Calculated properties

a shorted capacitor of polar (Pca21) Hf0.5Zr0.5O2 (111) between Ru(0001) electrodes, 6 cation planes thick, ordered alloy, hcp Ru strained to fit the film, abrupt single-domain model, polarization counted from cubic fluorite, with 1/2 F added for each outermost cation at its top interface by LDA on r²SCAN+rVV10 geometries (remark: not checked against measurements; such voltages were far off in lab checks, mostly with the wrong sign) → built-in bias Vbi (TE minus BE electron barrier, D = 0) -0.02 V
orthorhombic (Pca2_1) Hf0.5Zr0.5O2(001) ferroelectric capacitor with Mo(110) electrodes at zero bias, 8 cation planes thick, ordered alloy, bcc Mo strained to fit the film, abrupt single-domain model, polarization counted from cubic fluorite, with 1/2 O removed for each outermost cation at its top interface by LDA on r²SCAN+rVV10 geometries (remark: not checked against measurements; such voltages were far off in lab checks, mostly with the wrong sign) → built-in bias Vbi (TE minus BE electron barrier, D = 0) -0.27 V